DFT results

crystal, space group, case, theory, result
AlAuF8, #2, "(001) facet, against: GaN", "HSE06, as a correction to r2SCAN+rVV10", HSE06 ionization potential 11.31 eV; EA (HSE06) 7.73 eV
VLi2F6, #12, (20-1) facet, "HSE06, as a correction to r2SCAN", HSE06 ionization potential 9.17 eV; EA (HSE06) 5.91 eV
BaTiN2, P4/nmm, (001) surface, "HSE06, as a correction to r2SCAN+rVV10", HSE06 ionization potential 2.13 eV; depth of the HSE06 conduction band edge below the vacuum level at the most stable surface 0.42 eV
NaH, Fm-3m, "(100) surface, against: Si", "HSE06, as a correction to r2SCAN+rVV10", HSE06 ionization potential 4.99 eV; EA (HSE06) 0.09 eV